Simulation summary

Compound	Space group	Case	experiment	Method	Remark	Result
chalcopyrite ZnSiP₂	-	-	-	HSE	-	assured HSE06 conduction-band complexity factor 1.3; assured electron DOS mass mde calculated with the HSE06 hybrid functional 0.41 m_0; smallest HSE06 direct gap between the first and second conduction bands near the band edge (up to 5 eV) 0.44 eV; heavier-carrier mean m* from HSE06 0.48 m_0
Li2Cd3GeTe3Se3	P1	(001) surface	-	r²SCAN	-	surface formation energy 0.27 J m⁻²
BeSiSe3	Cc	-	-	r²SCAN	-	compression modulus 40 GPa
Au₂S(110)	Pn3̄m, cubic	-	-	r²SCAN	-	surface formation energy 0.47 J m⁻²
YCu₂ScO₄	R3̄m, rhombohedral	-	-	r²SCAN	-	density 4.80 g cm⁻³; energy relative to competing phases 60 meV atom⁻¹; E_coh 5.95 eV per atom
Zr₃TiNb₄O₁₂N₄	P1, triclinic	-	-	HSE	-	calculated Eg^dir 3.00 eV; calculated E_gap with SO coupling 2.99 eV; density 6.11 g cm⁻³; energy relative to competing phases 54 meV atom⁻¹
KHg₂NbMo₂Te₂Se₄	Amm2, orthorhombic	-	-	r²SCAN+rVV10	-	net magnetization 0.00 μB per atom
PtSi₂S₆	P3̄1m, trigonal	-	-	r²SCAN+rVV10	-	shear modulus 33 GPa; elastic modulus 81 GPa
CsHg2AlSe4	P3121	temperature: 300	-	Boltzmann equation in r²SCAN	-	Tr(κL)/3 at room temperature from DFT (r2SCAN) and the Boltzmann transport equation 0.52 W/mK; lattice thermal conductivity along the least conductive direction at room temperature (BTE, r2SCAN) 0.23 W/mK; lattice thermal conductivity anisotropy ratio κ_max/κ_min at room temperature (BTE, r2SCAN) 2.84; mode-averaged phonon linewidth normalized by frequency at room temperature with the r2SCAN meta-GGA 2.8 %
KAl₂GeAs	P2₁/c, monoclinic	-	-	r²SCAN+rVV10	-	V/N 24.0 Å^3/atom
Re₂IrAl₂(001)	I4/mmm, tetragonal	-	-	GGA-PBEsol	-	surface formation energy 3.04 J m⁻²
Cr16O23	C2	-	-	r²SCAN+U	-	net magnetization 0.00 μB per atom
Ag2BeSiS4	I-4	-	-	HSE	-	V/N 19.2 Å^3/atom
PbBi₂Te₄	R3̄m, rhombohedral	temperature: 600, bands: hse06, carriers: holes, doping: 19	-	r²SCAN's bands fitted to HSE06's (with spin-orbit coupling)	-	HSE06 band gap of the underlying bands, including spin–orbit coupling 0.20 eV
Zn₃BeSe₄	P4̄3m, cubic	-	-	r²SCAN, from the elastic constants	-	longitudinal elastic wave velocity of the polycrystalline aggregate 4.75 km s⁻¹; polycrystalline transverse sound velocity 2.61 km s⁻¹; Debye temperature (TD) derived from the elastic tensor 310 K
GeTe	P6₃mc, hexagonal	temperature: 300	GeTe (R3m): thermal conductivity 4.4 W/(m K)	Boltzmann equation in PET-MAD, on a structure that the potential relaxed and DFT didn't	-	mean lattice thermal conductivity κL at room temperature (BTE, machine learning potential) 3.75 W/mK; BTE-calculated κ_latt in the direction of easiest heat flow at room temperature (ML interatomic potential) 5.42 W/mK; smallest principal value of the MLIP-based BTE lattice thermal conductivity tensor at room temperature 0.42 W/mK; max-to-min anisotropy ratio of the phonon thermal conductivity at room temperature from BTE calculations with a machine-learned force field 13.04; orientation-averaged phonon thermal conductivity at room temperature excluding phonon-isotope scattering (BTE with MLIP force constants) 3.83 W/mK; average fractional linewidth Γ/ω at room temperature from the phonon BTE with an ML potential 1.80 %
Mg₄In	I4/m, tetragonal	-	-	isotropic Eliashberg theory in r²SCAN	-	isotropic Migdal–Eliashberg critical temperature 0.0 K
LaSiN₂F	C222₁, orthorhombic	-	-	r²SCANh	-	calculated Eg^dir 2.57 eV; calculated E_gap with SO coupling 2.02 eV; density 5.20 g cm⁻³; energy relative to competing phases 203 meV atom⁻¹
Sr₂Ir	Fm3̄m, cubic	-	-	r²SCAN	-	V/N 31.3 Å^3/atom
MnTi2O5	Cmcm	-	-	r²SCAN+U	without LO-TO splitting	highest phonon wavenumber at q = 0 (without LO–TO splitting) 758 1/cm
RhSnSbO₆	Pc, monoclinic	-	-	r²SCAN	-	net magnetization 0.00 μB per atom
Ba2C6(CN2)	P-3m1	-	-	r²SCAN	-	heat of formation -0.41 eV per atom
AlZrTe	P4/nmm, tetragonal	-	-	r²SCAN, from the optical spectrum	-	intraband plasma energy ħω_p 4.26 eV
Tl₂HgSnTe₄	I4̄2m, tetragonal	-	-	r²SCAN+rVV10	-	calculated Eg^dir 0.61 eV
Bi₂MnTiO₆	P2₁, monoclinic	-	-	r²SCAN+U	-	shear modulus 34 GPa; elastic modulus 87 GPa
SmNiP(101̄4)	P6₃/mmc, hexagonal	spin-unpolarized	-	r²SCAN	-	surface formation energy 1.35 J m⁻²
RuOsP₈	P3̄1c, trigonal	-	-	r²SCAN	-	V/N 15.0 Å^3/atom
KSbSe₂	C2/c, monoclinic	-	-	r²SCAN	-	heat of formation -0.83 eV per atom
Cu2MgTiO4	P2/m	temperature: 300	-	r²SCAN+U	-	largest principal value of the r2SCAN+U BTE lattice thermal conductivity tensor at room temperature 13.34 W/mK; directionally averaged isotopically pure lattice thermal conductivity κ_lat at room temperature from the Boltzmann transport equation with r²SCAN+U 9.17 W/mK; Γ_4ph/Γ_total of heat-carrying phonons at room temperature (r2SCAN+U, BTE) 27.4 %; MFP above which phonons contribute half of κL at room temperature from the Boltzmann transport equation with r²SCAN+U 17.9 nm; lattice thermal conductivity along the a axis at room temperature from the Boltzmann transport equation with r2SCAN+U 5.69 W/mK; b-axis κL at room temperature from the phonon BTE with r2SCAN+U 8.13 W/mK
CeTiN₂	C2/m, monoclinic	-	-	r²SCAN+DMFT at 600 K with no U on the anions and no 4f levels on trivalent Ce, paramagnetic, from the conductivity under 0.5 eV	-	plasma energy from the DMFT conductivity integrated up to 0.5 eV 3.00 eV
LuV(BO₃)₂	R3̄, rhombohedral	temperature: 300	-	Boltzmann equation in the hybrid HSE06	without scattering by spins	orientationally averaged κph at room temperature from the BTE with HSE06 force constants 10.64 W/mK; lowest principal lattice thermal conductivity (LTC) at room temperature from an HSE06 phonon BTE calculation 9.53 W/mK; max-to-min anisotropy ratio of the phonon thermal conductivity at room temperature from HSE06 BTE calculations 1.17
Mg3ZnS4	P-43m	-	-	DD-r²SCANH with spin-orbit coupling	-	calculated band gap 5.06 eV